DFT results

* rhombohedral Rh$_2$BaSb(11$\bar{2}$0) surface (space group No. 166), 9.0 Å film: r2SCAN meta-GGA calculated band gap 0.00 eV
* tetragonal Al$_5$CuNi$_4$ (space group No. 123): DFT (PBEsol) calculated band gap 0.00 eV
* orthorhombic NiZrSi$_2$(100) surface (space group No. 63), 9.2 Å film: HISS calculated band gap 0.00 eV
* trigonal Cu$_7$Ag$_2$ (space group No. 162): HSE06 hybrid DFT calculated band gap 0.00 eV